Task: estimate the RPBE result for TaSiC₂ in No. 156 (P3m1 order with 38% unlike pairs) (remark: doubtful: it includes the strain energy of another functional's geometry).
Answer: energy relative to the ordered P63mc structure -38.43 meV per atom

Task: estimate the PBE result for ZrSiC2 in P3m1 (P3m1 order with 12% unlike pairs).
Answer: energy relative to the ordered P63mc structure -67.95 meV per atom

Task: estimate the revTPSS result for WSeTe in No. 164 (P-3m1 order with 25% unlike pairs) (remark: doubtful: it includes the strain energy of another functional's geometry).
Answer: energy relative to the ordered P63mc structure 4.218 meV per atom

Q: What does LDA give for NbSiC₂ in No. 156 (P3m1 order with 38% unlike pairs) (remark: doubtful: it includes the strain energy of another functional's geometry)?
A: The energy relative to the ordered P63mc structure is -52.53 meV per atom.